First-principles data

bare rutile TiO₂(110), band of the symmetric Mo-O stretch of O bonded to Mo and two Ti (mixed with the Mo-O stretch of O bonded to Mo and Ti; one mode per cell) at the reacting site after the step MoO2Cl2 → MoO2Cl* + Cl*, slab model with a cell area of 1.1 nm² by rev-vdW-DF2 (remark: the product may have lower forms) → average bond length for the stretching mode 1.918 angstrom
adsorbate-free Mo(110), band of the symmetric Mo-Cl stretch of Cl bonded to three Mo (mixed with the symmetric W-Cl stretch of Cl bonded to Mo and W; one mode per cell) at the reacting site before the step WCl4* → WCl3* + Cl* (earlier: WCl5 dissociates at its bond to Cl), slab model with a cell area of 1.1 nm² by r2SCAN+rVV10 → average bond length for the stretching mode 2.493 angstrom, interatomic force constant along the bond axis, from the Cartesian Hessian 5.4 eV/Å², weight of the assigned motion in the band 69 %
Q³ α-cristobalite SiO₂(101) surface (4.9 SiOH nm⁻²), band of the O-H stretch of OH bonded to Hf (the higher in wavenumber of 2 such; one mode per cell) at the reacting site before the step O-HfCl(OH)2* + H2O → O-Hf(OH)3* + HCl (earlier: HfCl4 binds at O-H and loses Cl as HCl, then H2O replaces the grafted group's Cl with OH, releasing HCl (twice)), slab model with a cell area of 1.6 nm² by rev-vdW-DF2 → average bond length for the stretching mode 0.969 angstrom
adsorbate-free Ru(0001), band of the C-H stretch of CH bonded to two C and Ru (4 modes per cell) at the reacting site before the step C5H5* + H* → CpH (earlier: CpH dissociates at a bond to H), slab model with a cell area of 1.0 nm² by r2SCAN+rVV10 → average bond length for the stretching mode 1.084 angstrom, interatomic force constant along the bond axis, from the Cartesian Hessian 32.8 eV/Å²